We ran r2SCAN+rVV10 on NbFe5 (space group F-43m, no. 216) (6 GPa) and found that its calculated band-gap energy is 0.0 eV. When Cu2GaBTe4 (space group I-4, no. 82) is calculated with r2SCAN (remark: doubtful), the ⟨ε∞⟩ is 11.33 and the directionally averaged long-wavelength refractive index is 3.366. When Li4SO3H4 (space group Pm, no. 6) is calculated with MACE-MPA-0 (machine-learned potential), the E_form is -1.4 eV/atom. When PtGaSi (space group F-43m, no. 216) is calculated with r2SCAN+rVV10, the volume is 17 A^3/atom. We ran PBEsol on Sc2InYN4 (space group Cmmm) and found that its VRH shear modulus G is 119.0 GPa, its E_Hill is 295.7 GPa, its VRH Poisson's ratio is 0.242, its longitudinal wave velocity of the polycrystalline aggregate is 7.713 km/s and its transverse sound velocity vt of the polycrystalline aggregate is 4.499 km/s. We ran PBEsol on Sn3GeSi6 (space group R3m) (+1.12% shear strain between [0001] and [11-20]) and found that its strain energy is 0.343 meV/atom and its τ_shear is 0.409 GPa. We ran PBEsol on LuRhF6 (space group R-3, no. 148) (remark: doubtful) and found that its harmonic mean of the directional hole effective masses is 4.433 m_0 and its VRH Poisson's ratio is -0.025. We ran r2SCAN on Si3CGe2 (space group I-4m2, no. 119) (uniaxial [110] strain of -1.2%) and found that its a-axis lattice constant is 3.607 Å, its unit-cell edge length c is 15.67 Å, its volumetric mass density is 3.936 g/cm³, its average nearest-neighbor distance is 2.188 Å, its shortest C–neighbor distance in the first coordination shell is 2.059 Å and its longest C–X distance (X = first-shell neighbor) is 2.059 Å. We ran r2SCAN on ZrV2CN2 (space group Imm2, no. 44) and found that its E_form is -1.1 eV/atom. We ran PET-OMat-S (machine-learned potential) on FeIn3 (space group P42/mnm, no. 136) (lattice fixed to that of RuIn3) (remark: without LO-TO splitting) and found that its highest-frequency Γ mode without LO–TO splitting is 191 cm-1. We ran HSE06 on MgOsO4 (space group P2/c, no. 13) and found that its DOS within ~0.4 eV of EF is 0.257 states/eV per atom. When LaCo2SbAs (space group Fmm2) is calculated with HSE06, the DOS within ~0.4 eV of EF is 0.323 states/eV per atom, the spin polarization around the Fermi energy is -0.68 % and the maximum site-projected spin moment is 1.890 μ_B. When TiIrCoGe (space group I-4m2, no. 119) (+2% [001] uniaxial strain, lateral dimensions fixed) is calculated with SG4 (remark: without LO-TO splitting), the highest-frequency Γ mode without LO–TO splitting is 293 cm-1. We ran OFR2 on NbWPt2 (space group Pmmm) and found that its volume is 16 A^3/atom. When beta-Ga2O3 (space group C2/m, no. 12) (uniaxial [100] strain of -0.8%) is calculated with PBEsol, the strain energy is 0.368 meV/atom and the uniaxial normal stress (compression negative) is -1.107 GPa. When CrAg3Te4 (space group P-43m, no. 215) is calculated with LDA, the net magnetic moment μ is 0.1 μB/atom.